Calculated properties

compound & symmetry & case & functional & remark & result \\
\hline
zinc blende GaN & - & stress-free & r2SCAN+rVV10 & - & unit-cell edge length a 4.489 angstrom \\
electron-induced loss of a singly charged hydrogen cation from gas-phase GaH$_2$(NH$_2$) leaving neutral GaH(NH$_2$) and 2 free electrons & - & - & r2SCAN-D4//ωB97X-D3(BJ) & not checked against measurements & 0 K thermochemical limit for the reaction 16.97 eV \\
monoclinic hafnium(IV) oxide & P2$_1$/c, #14 & Br atom occupying an O lattice site, on the O site with 3 Hf neighbours at a mean 2.08 Å, net spin 0 μB at charge +5 and 1 μB at charge +4 & DFT-r2SCAN & it has rearranged away from the named sites; one charge is never the lowest (negative U); an unsure charge correction; one charge would lose its carrier to a band; the host also self-traps holes; from an extrapolated curve; such barriers missed their lab check, and real ones can be far lower & Marcus-theory energy barrier to hole capture, initial charge +4 0.79 eV \\
Ru(cyclo[CH$_2$CHCHCHCHCH]) adspecies on the (10$\bar{1}$1) surface of ruthenium & - & - & r2SCAN+rVV10//rev-vdW-DF2 & the same calculation in rev-vdW-DF2 missed its lab check & ΔE$_f$ (vs. Ru(s), CH$_4$(g), H$_2$(g)) 5.31 eV \\
gas-phase unimolecular decomposition of the GeBrI$_2$ cation to GeBrI + I⁺ & - & - & ωB97M-V//ωB97X-D3(BJ) & not checked against measurements & dissociation energy D_0 3.40 eV \\
bare W(110) & - & reaction HfCp(NMe2)3 → C11H22HfN3* + H* (by C-H scission; HfCp(NMe2)3 = (cyclopentadienyl)tris(dimethylamido)hafnium) at a full inhibitor layer of benzenethiol (bound by PhSH → C6H5* + S* + ½ H2; 2.0 per nm²), 1.48 nm² cell & optB88-vdW//r2SCAN+rVV10 & not checked against measurements; a product has no bond to the surface, and might desorb & reaction energy from the separated reactants to the adsorbed products -0.64 eV \\
metal-insulator-metal stack of monoclinic (010) HfO$_2$ with (001) TiN electrodes and an additional oxygen dose of 3.7 × 10¹⁴ atoms/cm² & - & Ti atom (bonded to 1 O at 2.00 Å and 5 N at 2.03 to 2.22 Å; in the electrode's outer plane) in a stack & LAK ΔSCF on r2SCAN geometries & atoms' shifts narrowly missed their lab check; one small model of the interface & XPS binding energy of Ti 2p3/2 with respect to the Fermi level, calibrated to a single experimental line 455.64 eV; Ti 2p binding energy shift relative to the average peak position in the electrode interior 0.80 eV \\
amorphous Al$_2$O$_3$ at a coverage of 7.2 OH/nm² after conversion of one O-H* site to O-Mo(NMe₂)₃* by Mo(NMe₂)₄ with release of HNMe₂ & - & reaction Mo(NMe2)3* + H2 → MoH(NMe2)2* + HNMe2, 1.11 nm² cell & r2SCAN+rVV10 & not checked against measurements; a spin crossing wasn't calculated; a structure isn't fully relaxed; its electronic state is in doubt; one patch of a glass that a learned potential made; the path was followed in a higher electronic state; the precursor's own reaction is doubtful; the slab has a lower form & surface reaction barrier starting from the adsorbed state 0.62 eV \\
rhombohedral yttrium oxide fluoride & R$\bar{3}$m, #166 & C atom occupying a F lattice site, with the pure elements as reservoirs & DFT-HSE06 & not checked against measurements & formation energy ΔE$_f$ with the Fermi level at the center of the bandgap 10.04 eV; stable charge state q at midgap E$_F$ 3 e; defect formation energy at the valence band maximum (q = +3) 0.10 eV; defect formation energy at the valence band maximum (q = +1) 6.92 eV; defect formation energy at the valence band maximum (q = -1) 14.86 eV; defect formation energy at the valence band maximum (q = -2) 19.31 eV \\
bixbyite In2O3 & Ia-3 & Cu on In's site, charge +1, spin 3/2, on the In site with 6 O at a mean 2.18 Å, about C1 symmetry, nucleus: O with 1 Cu at 2.01 Å and 3 In at 2.17 to 2.23 Å, 2.01 Å from the atom with the most spin, mean of 2 alike & DFT-HSE06 & the ground state is unsure & ¹⁷O isotropic hyperfine coupling constant -17.0 MHz; b(¹⁷O) in A∥ = a + 2b -10.2 MHz; ¹⁷O nuclear quadrupole coupling e²Qq/h -3.73 MHz; asymmetry parameter η 0.51; spin density integrated over the atom's Voronoi cell 0.181 electrons; s-orbital spin population in the atom's PAW sphere 0.007 electrons \\
As dangling bond (backed by one As, one Ga and one In) with added F near the interface of Al2O3 on As-terminated In0.5Ga0.5As(001) & - & 1.3 Å into the In0.5Ga0.5As from interface 2, the lower As-terminated (001) face of In0.5Ga0.5As against Al2O3 & DFT-HSE06 & one site in one model; the site was built around H, so may be tight; a lower structure may be missing; the passivant doesn't stay bonded at the defect; the defect moves or rebonds away from this site; not checked against measurements & defect passivation energy with a reservoir of F$_2$ molecules and a mid-gap Fermi level in In$_{0.5}$Ga$_{0.5}$As (negative for an exothermic reaction) -3.22 eV; passivation reaction energy (negative if exothermic) from HF, releasing 1/2 H2 (Fermi level at mid-gap of In0.5Ga0.5As) -0.31 eV \\
CoCp2 adsorbed on bare Mo(110) & - & coverage 0.89 per nm², intact & r2SCAN+rVV10 & this method missed its lab check; partly dissociated, with a bond stretched by over 18% & E$_{slab}$+ads − E$_{slab}$ − E$_{ads}$,free -3.49 eV \\
gas-phase dissociative electron attachment e⁻ + ZnEt(NEtMe) → ZnEt⁻ + NEtMe & - & - & r2SCAN-D4//ωB97X-D3(BJ) & not checked against measurements & 0 K thermochemical limit for the reaction 2.07 eV \\
β-Ga2O3 & C2/m & Zn migration by the vacancy mechanism, path: the lowest for long-range travel along one line, on Ga's site, paired with a vacancy of Ga, charge -4 & DFT-HSE06 & the pair may not be bound; a rival form or path lies close; not checked against measurements & lowest eigenvalue of the saddle-point elastic dipole tensor relative to the orientation-averaged ground state (positive for lattice expansion) -6.8 eV; intermediate principal value of the saddle-point elastic dipole tensor relative to the orientation-averaged ground state (positive = expansive) 1.2 eV; largest principal value of the saddle-point elastic dipole tensor relative to the orientationally averaged ground-state dipole tensor (positive for lattice expansion) 15.6 eV \\
amorphous In-Ga-Zn oxide (In:Ga:Zn = 1:2:1) & - & In atom (neighbours O at 2.03, 2.08, 2.12, 2.12 and 2.25 Å; nearest metal Ga at 3.00 Å; 2.3 Å from the defect) at an O vacancy (charge +2; the missing O was bonded to 3 In; nearest metals In at 2.3 Å, In at 2.5 Å, In at 2.7 Å, Ga at 3.3 Å and Ga at 3.9 Å) & r2SCAN ΔSCF & not checked against measurements; a learned potential made the glass; without the cell's charged background, about 0.2 eV higher per unit of positive charge & In 3d binding energy relative to the average for indium in the defect-free film 0.05 eV \\
gas-phase dissociative ionization e⁻ + Mo(iPrCp) → Mo⁺ + iPrCp + 2 e⁻ & - & - & ωB97M-V//ωB97X-D3(BJ) & not checked against measurements & 0 K thermochemical limit for the reaction 9.20 eV \\
low-density amorphous InGaZnO$_4$ (5.53 g/cm³) & - & O vacancy holding one H (charge 0; as H on metal; the missing O was bonded to 3 In and 1 Ga; nearest metals Ga at 1.9 Å, In at 2.6 Å, In at 2.6 Å, In at 3.2 Å and Ga at 3.2 Å) & LAK on r2SCAN geometries & not checked against measurements; a learned potential made the glass; this form is never the stable one in HSE06 & standard deviation of the full EPR spectrum due to In, Ga and H hyperfine splittings 475.7 mT; rms EPR linewidth ΔB$_{rms}$ (whole pattern, In, Ga and H hyperfine structure, top-contributing nucleus left out) 4.8 mT; effective fraction of the ~170-atom cell over which the spin is delocalised (participation ratio) 0.038 \\
one adsorbed Cu atom at a B-type step (triangular microfacet) of Cu(111) with an alternating Cu–Si step edge & - & - & transition-state theory on RPBE with r2SCAN+rVV10's prefactor & the same calculation in r2SCAN+rVV10 missed its lab check on barriers; the added element's arrangement is assumed; the prefactor is assumed, and may be tenfold off & step-edge exchange rate per path for adatom descent at 25 °C 1.5e+08 s⁻¹; step-edge exchange rate per path for adatom descent at 100 °C 1.1e+09 s⁻¹; step-edge exchange rate per path for adatom descent at 250 °C 9.5e+09 s⁻¹; step-edge exchange rate per path for adatom descent at 400 °C 3.2e+10 s⁻¹ \\
a free-standing (110) film of 8 cation layers cut from monoclinic (P21/c) Hf0.5Zr0.5O2 & - & Hf and Zr in alternate planes, with 5 H2O taken up on each face per 38 Å² cell & r2SCAN+rVV10 & not checked against measurements; some molecules are loosely bound and turn easily; sensitive to the arrangement of H & effective CN in cation plane 7, counted from the surface of higher vacuum energy 6.8; effective CN in cation plane 8, counted from the surface of higher vacuum energy 6.6 \\
α-quartz silicon(IV) oxide & P3$_2$21, #154 & C atom occupying a Si lattice site paired with a Ge atom occupying a Si lattice site, charge 0, C1 symmetry, local vibrational mode: the 2nd highest of 5, in a phonon gap & DFT-r2SCAN & its lab check passed, but had no case like this & ν$_{harm}$ 1004 1/cm; ω$_{harm}$ (¹²C → ¹³C at the defect's C) 987 1/cm \\
bare TiN(100) surface & - & reaction [C4H9S]* + MoCl5 → Cl* + [C4H9S]MoCl4 at a full inhibitor layer of butanethiol (bound by BuSH → C4H9S* + ½ H2; 5.6 per nm²), less one molecule per cell,, 1.78 nm² cell & r2SCAN+rVV10 & not checked against measurements; other bonds change too; the reference layer relaxed to a lower form & net reaction energy with reactants and products at infinite separation -0.44 eV \\
an extra Mg atom in organosilicate glass (SiCOH) with one methyl group to three Si & - & charge 0, mean over cells' lowest sites & DFT-r2SCAN & not checked against measurements; the glass is a bond-switching model & solution energy relative to bulk Mg 0.68 eV; solution energy (atomic Mg reference) -1.03 eV \\
aqueous cleavage of the Si-As bond of Si(OH)3-AsH2 (a cluster model of arsenic-doped silicon) by water & - & 3 further explicit waters, in pure water, an alternative to the lowest path found, associative path & ωB97M-V/C-PCM//B3LYP-D4 & this method missed its lab check & free energy of activation ΔG$_{act}$ (25 °C, max. rise from reactants or any prior minimum) 72.0 kJ/mol \\
Hf dopant on the Al sublattice at the (21$\bar{3}$0)-plane 180° domain wall in wurtzite AlN & - & an IDB* with a kink every 2½ cells, whose step moves those kinks, charge +1, one defect per 123 Å² of wall & HSE06 on r2SCAN+rVV10 geometries & not checked against measurements; uncorrected for its images' field, which can attract the wall & E$_b$ (wall step through the defect, easier direction) 1.030 eV; migration barrier for the domain-wall step through the defect, harder direction 1.038 eV; largest overall uphill energy for the domain wall to get past the defect, easier of the two directions 1.552 eV; maximum cumulative energy rise as the domain wall passes the defect, harder direction 1.552 eV \\